DFT results

r²SCAN predicts that an interstitial Cr atom (Cr_{i}) in trigonal YOF (remark: a lower state may be missing) has a unpaired electrons (charge +5) of 1, a unpaired electrons (charge +4) of 2, a unpaired electrons (charge +3) of 3, a unpaired electrons (charge +2) of 4, a unpaired electrons (charge +1) of 1 and a unpaired electrons (charge 0) of 2.
r²SCAN predicts that a Ca atom occupying a Ta lattice site (Ca_{Ta}) in tantalum nitride Ta3N5 (space group Cmcm, no. 63) (at the 4c position, 6 × N at ⟨d⟩ = 2.08 Å) (remark: a lower state may be missing) has a unpaired electrons (charge +1) of 0.0, a unpaired electrons (charge 0) of 1 and a unpaired electrons (charge -3) of 0.0.
r²SCAN gives a Pd atom occupying a Pb lattice site (Pd_{Pb}) in lead zirconium titanium oxide Pb2ZrTiO6 (space group R3m, no. 160) (substitutional site 3a, coordination number 9 with O ligands, mean bond length at the site 2.77 Å) (remark: a lower state may be missing; the spin is unsure) a unpaired electrons (charge +1) of 1, a unpaired electrons (charge 0) of 0.0, a unpaired electrons (charge -1) of 1, a unpaired electrons (charge -2) of 0.0 and a local moment on the Pd atom (charge -1, in its PAW sphere) of 0.69 μB.
r²SCAN gives an interstitial Mo atom (Mo_{i}) in Al7 B1 N8 (space group Cm, no. 8) (ordered phase of the alloy) (remark: the spin is unsure; a lower state may be missing) a unpaired electrons (charge +5) of 1, a unpaired electrons (charge +3) of 1, a unpaired electrons (charge +2) of 2, a unpaired electrons (charge +1) of 1, a unpaired electrons (charge 0) of 0.0 and a unpaired electrons (charge -1) of 1.
r²SCAN predicts that vanadium (V, which isn't a vacancy) on Ga's site in luzonite Ga3AlAs4 (space group P-43m) (an ordered alloy) has a unpaired electrons (charge 0) of 2, a unpaired electrons (charge -1) of 3, a local moment on the V atom (charge 0, in its PAW sphere) of 1.95 μB and a local moment on the V atom (charge -1, in its PAW sphere) of 2.39 μB.
r²SCAN predicts that an interstitial B atom (B_{i}) in magnesium zinc selenide MgZn3Se4 (space group P-43m, no. 215) (ordered phase of the alloy) (remark: the spin is unsure; a lower state may be missing) has a unpaired electrons (charge +3) of 0.0, a unpaired electrons (charge +1) of 0.0, a unpaired electrons (charge 0) of 1, a unpaired electrons (charge -1) of 0.0 and a local moment on the B atom (charge 0, in its PAW sphere) of 0.20 μB.
r²SCAN predicts that an interstitial Pt atom (Pt_{i}) in C1 N4 Si2 (space group Aea2, no. 41) (remark: the spin is unsure; a lower state may be missing) has a unpaired electrons (charge +2) of 0.0, a unpaired electrons (charge 0) of 0.0, a unpaired electrons (charge -2) of 0.0, a unpaired electrons (charge -3) of 1 and a local moment on the Pt atom (charge -3, in its PAW sphere) of 0.20 μB.
r²SCAN gives an interstitial Mo atom (Mo_{i}) in gallium aluminum phosphide Ga3AlP4 (space group P-43m, no. 215) (ordered phase of the alloy) (remark: the spin is unsure; a lower state may be missing) a unpaired electrons (charge +2) of 2, a unpaired electrons (charge +1) of 1, a unpaired electrons (charge 0) of 0.0, a local moment on the Mo atom (charge +2, in its PAW sphere) of 1.36 μB and a local moment on the Mo atom (charge +1, in its PAW sphere) of 0.70 μB.
r²SCAN gives a vanadium atom occupying a Cu lattice site in cuprite (Cu2O) a unpaired electrons (charge +2) of 2, a unpaired electrons (charge +1) of 3, a unpaired electrons (charge -1) of 3, a local moment on the V atom (charge +2, in its PAW sphere) of 1.99 μB, a local moment on the V atom (charge +1, in its PAW sphere) of 2.19 μB and a local moment on the V atom (charge -1, in its PAW sphere) of 2.08 μB.
r²SCAN gives interstitial Ta in cubic La2O3 (space group Ia-3) (remark: the spin is unsure; a lower state may be missing) a unpaired electrons (charge +5) of 0.0, a unpaired electrons (charge +4) of 1, a unpaired electrons (charge +3) of 2, a unpaired electrons (charge +2) of 3, a unpaired electrons (charge +1) of 2 and a unpaired electrons (charge 0) of 1.
r²SCAN predicts that a Li atom occupying a Zn lattice site (Li_{Zn}) in zinc-blende ZnS has a unpaired electrons (charge 0) of 1 and a unpaired electrons (charge -1) of 0.0.
r²SCAN+rVV10 gives an Ag atom occupying a Cd lattice site (Ag_{Cd}) in magnesium cadmium telluride Mg3CdTe4 (space group P-43m, no. 215) (ordered phase of the alloy) a unpaired electrons (charge 0) of 1 and a unpaired electrons (charge -1) of 0.0.